Simulation summary

At the LAK on r2SCAN geometries level, an In atom (with a share of the trapped electrons; neighbours O at 2.08, 2.15 and 2.33 Å; nearest metal Zn at 2.64 Å; 1.46 Å from the defect) at an O vacancy holding one H (charge -1; as H on metal; the missing O was bonded to 1 In, 1 Ga and 1 Zn; nearest metals In at 1.5 Å, Ga at 1.7 Å, Zn at 1.9 Å, Zn at 3.4 Å and Zn at 3.4 Å) in low-density amorphous InGaZnO4 (5.24 g/cm³) (remark: such values missed their lab check, which had only other elements; a learned potential made the glass; metals trap two of the electrons, and in HSE06 such forms are almost never as stable as charge +1; the sign means little, as η is near 1) shows a C_Q (e²qQ/h) of ¹¹⁵In of -378 MHz and an EFG tensor asymmetry of 0.96.